DFT results

When Mo3WNb2(010) (Cmmm) (6.7 Å thick film) is calculated with r2SCAN meta-GGA, the electronic density of states near the Fermi level (within about 0.2 eV) is 1.006 states/eV per atom.